Calculated properties

S3 V1 (No. 11) was studied in r2SCAN, where its net spin moment equals 0.0 μB per atom.
hcp Al (No. 194) was studied in r2SCAN, where its net spin moment equals 0.0 μB per atom.
Within r2SCAN+rVV10, AgGaTe2 (I-42d) is found to have a net spin moment of 0.0 μB per atom.
full-Heusler LiRh₂Si was studied in r2SCAN, where its net spin moment equals 0.0 μB per atom.
La4 Re1 Ru1 U1 (No. 9) was studied in r2SCAN (remark: the magnetic order is undecided), where its net spin moment equals 0.0 μB per atom.
Within r2SCAN, Cu1 Li1 Mg1 Pd1 (No. 216) is found to have a net spin moment of 0.0 μB per atom.
Ca2 Sb2 Te1 Yb2 (No. 19) was studied in r2SCAN+rVV10, where its net spin moment equals 0.0 μB per atom.
Br2 Hg1 Li2 (No. 139) was studied in r2SCAN+rVV10, where its net spin moment equals 0.0 μB per atom.
Within r2SCAN, Al1 Ba1 F6 Na1 (No. 216) is found to have a net spin moment of 0.0 μB per atom.
Within optB86b-vdW, pilsenite (Bi₄Te₃) is found to have a net spin moment of 0.0 μB per atom.
F1 H3 Li4 (No. 187) was studied in PBEsol, where its net spin moment equals 0.0 μB per atom.
Within r2SCAN+rVV10, Cl4 Po1 (No. 141) is found to have a net spin moment of 0.0 μB per atom.
Within r2SCAN, As2 Ba2 O2 Zn3 (No. 139) is found to have a net spin moment of 0.0 μB per atom.
S3 Se1 Sn2 (No. 166) was studied in r2SCAN, where its net spin moment equals 0.0 μB per atom.
Within r2SCAN+rVV10, Cl3 Cs1 Hg1 (No. 154) is found to have a net spin moment of 0.0 μB per atom.
In2 Li1 Rh1 Zr2 (No. 123) was studied in r2SCAN, where its net spin moment equals 0.1 μB per atom.
N6 Nb1 Ta3 (No. 35) was studied in r2SCAN, where its net spin moment equals 0.0 μB per atom.
YGa2Si2 (P-3m1) was studied in r2SCAN, where its net spin moment equals 0.0 μB per atom.
Within r2SCAN, Ir3Be2Si (P-3m1) is found to have a net spin moment of 0.0 μB per atom.
Bi2 O6 Zn1 (No. 136) was studied in r2SCAN, where its net spin moment equals 0.0 μB per atom.
La3 P1 Rh2 (No. 65) was studied in r2SCAN, where its net spin moment equals 0.0 μB per atom.
Within r2SCAN, Cd1 Cu1 Ta1 Ti2 (No. 107) is found to have a net spin moment of 0.0 μB per atom.
Within PBEsol, Be2 Cu1 Ir1 (No. 225) is found to have a net spin moment of 0.0 μB per atom.
Al1 Mg2 Pt1 (No. 216) was studied in PBEsol, where its net spin moment equals 0.0 μB per atom.
ThCoP (I41md) was studied in PBE, where its net spin moment equals 0.0 μB per atom.
Tl3PbBr5 (P212121) was studied in r2SCAN+rVV10, where its net spin moment equals 0.0 μB per atom.
Within r2SCAN+rVV10, Bi1 Cl6 Ga1 (No. 1) is found to have a net spin moment of 0.0 μB per atom.
Na3LiTi2O6 (P3112) was studied in HSE06, where its net spin moment equals 0.0 μB per atom.
Hf₂BTe MAX phase was studied in r2SCAN, where its net spin moment equals 0.0 μB per atom.
Cl1 O4 V1 (No. 1) was studied in r2SCAN+rVV10, where its net spin moment equals 0.0 μB per atom.
CsCl-type LuPd (No. 221) was studied in PBEsol, where its net spin moment equals 0.0 μB per atom.
F3 Na1 Ra1 (No. 127) was studied in r2SCAN+rVV10, where its net spin moment equals 0.0 μB per atom.